When tetragonal TiHfN2O in I4mm is calculated with r²SCAN (remark: doubtful), the electron effective mass is 0.37 electron masses.
When monoclinic Cd2As3P in C2 is calculated with GLLB-SC, the electron effective mass is 0.24 electron masses.
We ran GGA-PBEsol on monoclinic PbCaKRbO4 in P2/m and found that its electron effective mass is 0.33 electron masses.
When cubic TiAg3NaSe4 in P-43m is calculated with LDA, the electron effective mass is 0.54 electron masses.
When monoclinic GaInSe3 in P2_1/m is calculated with optB88-vdW, the electron effective mass is 0.11 electron masses.
When Hf2SnGeO8 in Cmmm is calculated with r²SCAN, the electron effective mass is 0.36 electron masses.
We ran TASK on TaNbO2I4 in Cm and found that its electron effective mass is 0.88 electron masses.
When tetragonal TaRb2SCl5 in I4mm is calculated with rev-vdW-DF2 (remark: doubtful), the electron effective mass is 1.49 electron masses.